Ti8Pt3B6 in Cmmm by r2SCAN meta-GGA -> largest atomic moment 0.54 μB, magnetisation 0.00 T, size of the spin polarisation at Fermi level 0.0 %, lead of parallel spins over the best other order -8 meV per magnetic atom
YZnSn2 in P4/nmm by r2SCAN meta-GGA -> density 6.99 g/cm³, energy above competing phases 32 meV/atom, cohesive energy 3.51 eV/atom, states at Fermi level 0.39 per eV per atom
Cs2NaAgCl6 in Fm-3m by r2SCAN meta-GGA -> density 3.49 g/cm³, energy above competing phases 49 meV/atom, cohesive energy 2.83 eV/atom
MnTi6WO16 in Pmmm by r2SCAN+U -> formation energy -3.00 eV/atom
YOs3B2 in P6/mmm by DFT (PBE) -> formation energy -0.33 eV/atom
MnCuSb6Te2 in P-3m1 by DFT (PBE) -> density 5.88 g/cm³, energy above competing phases 32 meV/atom, cohesive energy 2.87 eV/atom, states at Fermi level 0.29 per eV per atom
NaLuSe2 in P63/mmc by r2SCAN meta-GGA -> volume 25.2 Å³/atom
TlFeF4 in P4/mbm by r2SCAN+U -> volume 15.3 Å³/atom
VSbO4 in Cmmm, start: HSE06 by DFT (HSE06) -> band gap of the HSE06 run from which G0W0 starts 2.60 eV
KMn4AsS3 in Amm2, transition: Néel by PBE+U linear response, Monte Carlo -> Néel temperature by linear response 428 K
Cs2PdI5Br in Fmm2 by HSE06 hybrid DFT -> calculated band gap 0.93 eV
Ba4Co2Sc2O11 in Cm by r2SCAN+U -> density 5.38 g/cm³